Computed values

Formula	System	Functional	Remark	Thermodynamic transition level ε(0/-1) relative to the Ge valence band maximum [eV]	EC − Et (0/-1, Ge) [eV]	Fermi level above the amorphous GeO2 VBM at which charge states 0 and -1 have equal formation energy [eV]	EC − Et (0/-1, a-GeO2) [eV]
an O vacancy near the interface of GeO2 on Ge(001)	2.5 Å into the amorphous GeO2 from interface 2, at a site bonded to 2 Ge	HSE06 hybrid DFT	one site in one model; one charge is only metastable; this method missed its lab check	1.19	-0.52	4.43	0.75